Simulation summary

[rev-vdW-DF2] ordered W₀.₂₅Mo₀.₇₅S₀.₇₅Te₁.₂₅ in Pm, no. 6, (001)-plane biaxial strain: +1.6%: longest center-to-vertex distance in the Mo coordination polyhedron = 2.756 Å, lattice strain Δd/d0 of the (001) planes = -0.835 %
[PBEsol] ordered W₀.₆Mo₀.₄Si₂ in Fmmm, no. 69, uniaxially strained by +4.5% along [100]: longest center-to-vertex distance in the Mo coordination polyhedron = 2.690 Å, average lateral strain = -0.530 %
[PBEsol] MoReS₂Te₂ in Imm2, no. 44, (001)-plane biaxial strain: +1%: longest center-to-vertex distance in the Mo coordination polyhedron = 2.342 Å, lattice strain Δd/d0 of the (001) planes = -1.308 %
[PBEsol] Nb-Mo-Pt-Al compound Nb₃Mo₃PtAl in Pmm2, no. 25, uniaxially strained by -2% along [100]: longest center-to-vertex distance in the Mo coordination polyhedron = 3.112 Å, average lateral strain = 0.510 %